1. La4Te3 in Cmmm: DFT-PBEsol electrical resistivity of a square nanowire 8 nm wide at 300 K (with SOC) 77.6 uOhm cm
2. Ta2Si in #140: DFT-PBEsol electrical resistivity of a square nanowire 8 nm wide at 300 K (with SOC) 46.2 uOhm cm
3. Zr2TlC MAX phase: DFT-PBEsol electrical resistivity of a square nanowire 8 nm wide at 300 K (with SOC) 23.9 uOhm cm
4. TlY5Te4 in #87: DFT-PBEsol electrical resistivity of a square nanowire 8 nm wide at 300 K (with SOC) 54.0 uOhm cm